Calculated properties

Crystal	Space group	System	Theory	Result
Cu$_{3}$PSe$_{4}$	I-42m, tetragonal	calculated at 300 K	r²SCAN	lattice contribution to the thermal conductivity along a within one grain of size 100 nm 1.7 W/m·K; b-axis lattice thermal conductivity of a single 100 nm grain 1.7 W/m·K; grain-interior phonon thermal conductivity parallel to c at 100 nm grain size 1.6 W/m·K
InFeBi$_{2}$O$_{6}$	R3, rhombohedral	-	r2SCAN+U	vibrational free energy at 50 K 53 meV/atom; vibrational free energy at 100 K 50 meV/atom; vibrational free energy at 200 K 37 meV/atom; vibrational free energy at 298 K 16 meV/atom; vibrational free energy at 600 K -88 meV/atom; vibrational free energy at 1000 K -283 meV/atom